Crystal	Space group	Case	Method	Remark	net spin magnetic moment per cell [Bohr magnetons]	Largest single-site spin moment (m_max) [Bohr magnetons]
KNaRb4Sb2	P-6m2, #187	Sn substituting for Sb (next to 3 K and 8 Rb), 1 in 8	DFT-PBEsol	doubtful: the moment doesn't fit the electron count, so bands are partly filled on this k-mesh	1.25	0.317
α-cesium antimony chloride	P-3m1, #164	Cd substituting for Sb, 25% Cd	DFT-PBEsol	doubtful	0.312	0.027
Mg6NO14W3	P1, #1	far pair	vdW-DF2	-	2	0.507
ScAl3N4	P3m1	Hg substituting for Al (site 4 of 6), 1 in 18	HLE16	-	1.002	0.286
Li3RuO4	P2/c	Cl substituting for O (next to 5 Li and 1 Ru), 1 in 16	r2SCAN-L	-	1	1.854
La2YLuO6	P21/c	Ba substituting for La, 1 in 8	DFT-PBEsol	doubtful	0.871	0.066
As4In7N2P	Imm2, #44	Sn substituting for In (site 1 of 7), 7.14% Sn	r2SCAN+D3(BJ)	doubtful	0.467	0.037
HfPt2S3Se3	P3m1, #156	Bi substituting for Se (site 2 of 3), 1 in 12	r2SCAN+D3(BJ)	doubtful: the moment doesn't fit the electron count, so bands are partly filled on this k-mesh	0.777	0.235
MoS2TaTe2	P3m1, #156	Cl substituting for S (site 2 of 4), 1 in 12	hybrid DFT (HSE06)	-	5.715	0.478
spinel nickel germanate	-	Sn substituting for Ni, 25% Sn	DFT-PBEsol	doubtful: the moment doesn't fit the electron count, so bands are partly filled on this k-mesh	4.461	1.325
Na2CdSTe	P3m1	N substituting for S, 16.7% N	r2SCAN+rVV10	-	1	0.794
K2Li2SeTe	P4mm	Bi substituting for Te, 1 in 4	DFT-PBEsol	doubtful	0.333	0.113